First-principles data

We ran HSE06 on Al3AsSb2 in Imm2, no. 44 and found that its calculated direct gap Eg,dir is 1.797 eV.

We ran PBEsol on CdBe7S5Se3 in P3m1, no. 156 (+1.5% biaxial strain in the (0001) plane) and found that its calculated direct gap Eg,dir is 2.146 eV.

We ran HSE06 on CsAuCdTe2 in Cmme, no. 67 and found that its calculated direct gap Eg,dir is 2.722 eV.

We ran rev-vdW-DF2 on Mg3ZnSi2O8 in P-3m1, no. 164 and found that its calculated direct gap Eg,dir is 4.062 eV.

We ran HSE06 on Mg3ZnO4 in P3m1, no. 156 and found that its calculated direct gap Eg,dir is 3.744 eV.

When BeCd3Te4 in I-42m is calculated with PBEsol, the calculated direct gap Eg,dir is 1.168 eV.

When monoclinic AlNbO4 is calculated with PBE0+SOC, the calculated direct gap Eg,dir is 6.127 eV.

We ran PBEsol on Zn6TiO8 in Fm-3m and found that its calculated direct gap Eg,dir is 1.359 eV.

When In3Ga3Sb2P4 in Cm, no. 8 (+1.6% biaxial strain in the (001) plane, other dimensions held) is calculated with HSE06, the calculated direct gap Eg,dir is 0.624 eV.

We ran HSE06+D3 on Sn2SiS2Se4 in P3m1, no. 156 and found that its calculated direct gap Eg,dir is 1.400 eV.

We ran HSE06 on RbKAlF5 in Pmmm (+1.5% shear strain between [010] and [100]) and found that its calculated direct gap Eg,dir is 8.495 eV.

When KBr2 in R-3m, no. 166 is calculated with HSE06, the calculated direct gap Eg,dir is 2.788 eV.